Simulation summary

We ran hybrid DFT (HSE06) on a carbon–nitrogen defect pair (C_O–N_O) in m-HfO₂ (remark: a level of C_O–N_O may be missing) and found that its association energy (positive = bound) for (C_O-N_O)⁺³ formed from C_O⁺⁴ + N_O⁻¹ is 3.02 eV, its association energy (positive = bound) for (C_O-N_O)⁺² formed from C_O⁺³ + N_O⁻¹ is 2.77 eV, its association energy (positive = bound) for (C_O-N_O)⁺¹ formed from C_O⁺² + N_O⁻¹ is 2.52 eV and its association energy (positive = bound) for (C_O-N_O)⁻³ formed from C_O⁻² + N_O⁻¹ is -0.54 eV.